compound & symmetry & method & result \\
\hline
MgIn2P2 & P63/mmc & r2SCAN & rms displacement along one axis at 0 K (Mg) 0.067 Å; rms displacement along one axis at 0 K (In) 0.042 Å; rms displacement along one axis at 0 K (P) 0.054 Å \\
Li4Ga3Si3O12Br & P-43n & r2SCAN & rms displacement along one axis at 0 K (Li) 0.087 Å; rms displacement along one axis at 0 K (Ga) 0.039 Å; rms displacement along one axis at 0 K (Si) 0.042 Å; rms displacement along one axis at 0 K (O) 0.057 Å; rms displacement along one axis at 0 K (Br) 0.054 Å \\
Hg3ZnS4 & P-43m & r2SCAN+rVV10 & rms displacement along one axis at 0 K (Hg) 0.048 Å; rms displacement along one axis at 0 K (Zn) 0.050 Å; rms displacement along one axis at 0 K (S) 0.053 Å \\
Cs3LiF4 & C2/m & r2SCAN & rms displacement along one axis at 0 K (Cs) 0.049 Å; rms displacement along one axis at 0 K (Li) 0.083 Å; rms displacement along one axis at 0 K (F) 0.079 Å \\
MgNi4O8 & R-3m & r2SCAN+U & rms displacement along one axis at 0 K (Mg) 0.050 Å; rms displacement along one axis at 0 K (Ni) 0.034 Å; rms displacement along one axis at 0 K (O) 0.050 Å \\
Pt2CrSe6 & C2/m & r2SCAN+rVV10 & rms displacement along one axis at 0 K (Pt) 0.030 Å; rms displacement along one axis at 0 K (Cr) 0.046 Å; rms displacement along one axis at 0 K (Se) 0.041 Å \\
Sr2GaGeN & P2_1/m & r2SCAN & rms displacement along one axis at 0 K (Sr) 0.043 Å; rms displacement along one axis at 0 K (Ga) 0.042 Å; rms displacement along one axis at 0 K (Ge) 0.045 Å; rms displacement along one axis at 0 K (N) 0.064 Å \\
Ba2Cu7(AsO4)6 & P-1 & r2SCAN & rms displacement along one axis at 0 K (Ba) 0.038 Å; rms displacement along one axis at 0 K (Cu) 0.044 Å; rms displacement along one axis at 0 K (As) 0.036 Å; rms displacement along one axis at 0 K (O) 0.059 Å \\
anti-Th3P4-type Nd4Sb3 & - & r2SCAN+rVV10 & rms displacement along one axis at 0 K (Nd) 0.038 Å; rms displacement along one axis at 0 K (Sb) 0.038 Å \\
CoPtO2 & R-3m & r2SCAN+U & rms displacement along one axis at 0 K (Co) 0.031 Å; rms displacement along one axis at 0 K (Pt) 0.026 Å; rms displacement along one axis at 0 K (O) 0.045 Å \\
WC-type TaN & - & r2SCAN & rms displacement along one axis at 0 K (Ta) 0.022 Å; rms displacement along one axis at 0 K (N) 0.047 Å \\
MgRuO4 & P2_1/c & r2SCAN & rms displacement along one axis at 0 K (Mg) 0.051 Å; rms displacement along one axis at 0 K (Ru) 0.032 Å; rms displacement along one axis at 0 K (O) 0.054 Å \\
D0a TaNi3 & - & r2SCAN & rms displacement along one axis at 0 K (Ta) 0.028 Å; rms displacement along one axis at 0 K (Ni) 0.039 Å \\
Sr3GdRhO6 & R-3c & r2SCAN & rms displacement along one axis at 0 K (Sr) 0.038 Å; rms displacement along one axis at 0 K (Gd) 0.030 Å; rms displacement along one axis at 0 K (Rh) 0.030 Å; rms displacement along one axis at 0 K (O) 0.057 Å \\
Ba3Ga(BO3)3 & R-3 & r2SCAN & rms displacement along one axis at 0 K (Ba) 0.036 Å; rms displacement along one axis at 0 K (Ga) 0.037 Å; rms displacement along one axis at 0 K (B) 0.052 Å; rms displacement along one axis at 0 K (O) 0.058 Å \\
Sr4PbI4 & C2/m & r2SCAN+rVV10 & rms displacement along one axis at 0 K (Sr) 0.049 Å; rms displacement along one axis at 0 K (Pb) 0.038 Å; rms displacement along one axis at 0 K (I) 0.050 Å \\
BaBi2F12 & P-1 & r2SCAN+rVV10 & rms displacement along one axis at 0 K (Ba) 0.041 Å; rms displacement along one axis at 0 K (Bi) 0.034 Å; rms displacement along one axis at 0 K (F) 0.069 Å \\
BaCu(CO3)F2 & Pbcm & r2SCAN & rms displacement along one axis at 0 K (Ba) 0.039 Å; rms displacement along one axis at 0 K (Cu) 0.043 Å; rms displacement along one axis at 0 K (C) 0.051 Å; rms displacement along one axis at 0 K (O) 0.060 Å; rms displacement along one axis at 0 K (F) 0.069 Å \\
HfH2Te & R3m & r2SCAN & rms displacement along one axis at 0 K (Hf) 0.030 Å; rms displacement along one axis at 0 K (H) 0.140 Å; rms displacement along one axis at 0 K (Te) 0.033 Å \\
BiAlSe & P2_1/m & r2SCAN+rVV10 & rms displacement along one axis at 0 K (Bi) 0.043 Å; rms displacement along one axis at 0 K (Al) 0.057 Å; rms displacement along one axis at 0 K (Se) 0.047 Å \\
parsonsite (Pb2UO2(PO4)2) & - & r2SCAN & rms displacement along one axis at 0 K (Pb) 0.038 Å; rms displacement along one axis at 0 K (U) 0.030 Å; rms displacement along one axis at 0 K (P) 0.042 Å; rms displacement along one axis at 0 K (O) 0.064 Å \\
Mg2CrN3 & Cmc2_1 & r2SCAN & rms displacement along one axis at 0 K (Mg) 0.053 Å; rms displacement along one axis at 0 K (Cr) 0.036 Å; rms displacement along one axis at 0 K (N) 0.054 Å \\
CuMgVO4 & Cmcm & r2SCAN & rms displacement along one axis at 0 K (Cu) 0.059 Å; rms displacement along one axis at 0 K (Mg) 0.052 Å; rms displacement along one axis at 0 K (V) 0.038 Å; rms displacement along one axis at 0 K (O) 0.057 Å \\
RbYS4 & P4/nbm & r2SCAN & rms displacement along one axis at 0 K (Rb) 0.054 Å; rms displacement along one axis at 0 K (Y) 0.040 Å; rms displacement along one axis at 0 K (S) 0.053 Å \\
MgFeTeO6 & P312 & r2SCAN+U & rms displacement along one axis at 0 K (Mg) 0.056 Å; rms displacement along one axis at 0 K (Fe) 0.037 Å; rms displacement along one axis at 0 K (Te) 0.030 Å; rms displacement along one axis at 0 K (O) 0.054 Å \\
Mg6NiMnO8 & P4/mmm & r2SCAN+U & rms displacement along one axis at 0 K (Mg) 0.048 Å; rms displacement along one axis at 0 K (Ni) 0.038 Å; rms displacement along one axis at 0 K (Mn) 0.039 Å; rms displacement along one axis at 0 K (O) 0.052 Å \\
La6IrO12 & R-3 & r2SCAN & rms displacement along one axis at 0 K (La) 0.033 Å; rms displacement along one axis at 0 K (Ir) 0.027 Å; rms displacement along one axis at 0 K (O) 0.059 Å \\
MgZrIrIn & F-43m & r2SCAN & rms displacement along one axis at 0 K (Mg) 0.057 Å; rms displacement along one axis at 0 K (Zr) 0.035 Å; rms displacement along one axis at 0 K (Ir) 0.031 Å; rms displacement along one axis at 0 K (In) 0.035 Å \\
YOs2Si2 & I4/mmm & r2SCAN & rms displacement along one axis at 0 K (Y) 0.039 Å; rms displacement along one axis at 0 K (Os) 0.027 Å; rms displacement along one axis at 0 K (Si) 0.043 Å \\
TaW3 & Immm & r2SCAN & rms displacement along one axis at 0 K (Ta) 0.025 Å; rms displacement along one axis at 0 K (W) 0.025 Å \\
U4Re7Si6 & Im-3m & r2SCAN & rms displacement along one axis at 0 K (U) 0.027 Å; rms displacement along one axis at 0 K (Re) 0.026 Å; rms displacement along one axis at 0 K (Si) 0.044 Å \\
Ag2PdPt3S8 & P2/m & r2SCAN & rms displacement along one axis at 0 K (Ag) 0.047 Å; rms displacement along one axis at 0 K (Pd) 0.033 Å; rms displacement along one axis at 0 K (Pt) 0.029 Å; rms displacement along one axis at 0 K (S) 0.047 Å \\